Calculated properties

Crystal & Case & Method & Transition level above valence band (0/-1) [eV] & Transition level below conduction band (0/-1) [eV] \\
\hline
monoclinic Ba₂BiSbO₆ & Ba antisite on the Bi site & HSE06 & 0.01 & 2.80 \\